DFT results

When Sr₃Mg₂Au₃In [Amm2] is calculated with DFT (r2SCAN), the interband imaginary permittivity ε″ at 0.5 eV is 97, the interband imaginary permittivity ε″ at 0.75 eV is 50, the interband imaginary permittivity ε″ at 1 eV is 28, the interband imaginary permittivity ε″ at 1.25 eV is 21, the interband imaginary permittivity ε″ at 1.5 eV is 16 and the interband imaginary permittivity ε″ at 2 eV is 13. We ran DFT (r2SCAN) on MoMnRuAl [F-43m] and found that its interband imaginary permittivity ε″ at 0.5 eV is 114, its interband imaginary permittivity ε″ at 0.75 eV is 73, its interband imaginary permittivity ε″ at 1 eV is 47, its interband imaginary permittivity ε″ at 1.25 eV is 29, its interband imaginary permittivity ε″ at 1.5 eV is 25 and its interband imaginary permittivity ε″ at 2 eV is 29. When LaRh₆SiAs₃ [P-6m2] is calculated with DFT (r2SCAN), the interband imaginary permittivity ε″ at 0.5 eV is 42, the interband imaginary permittivity ε″ at 0.75 eV is 28, the interband imaginary permittivity ε″ at 1 eV is 19, the interband imaginary permittivity ε″ at 1.25 eV is 18, the interband imaginary permittivity ε″ at 1.5 eV is 23 and the interband imaginary permittivity ε″ at 2 eV is 22. We ran DFT (r2SCAN) on Sr2PdCu3Sn4 [P-4m2] and found that its interband imaginary permittivity ε″ at 3 eV is 9.1 and its interband imaginary permittivity ε″ at 5 eV is 6.1.